crystal, symmetry, theory, remark, result
B2 iron monosilicide, -, vdW-DF, -, energy difference ΔE with respect to the P213 phase 57.73 meV atom⁻¹
NaHMn2O5, Cm, BLYP, not the ground state, magnetization M 0.70 μB per atom